| crystal | space group | method | formation energy [eV/atom] |
|---|---|---|---|
| BaAlSi | P-6m2 | r2SCAN | -0.47 |